DFT results

crystal  system  functional  remark  energy of the transition state relative to the neutral dangling bond alone and NH3 in the gas [eV]
SiO2 on Si0.75Ge0.25(110) strained to Si  Si dangling bond (backed by three Si, a centre of the Pb family) near the interface, 0.9 Å into the Si0.75Ge0.25 from interface 1, total charge 0, reaction: Si• + NH3 → Si-NH2 + H  r²SCAN+rVV10  one path at one site in one model; the bonds that change differ from those named; the released atom ends up bonded, not free; not checked against measurements  0.50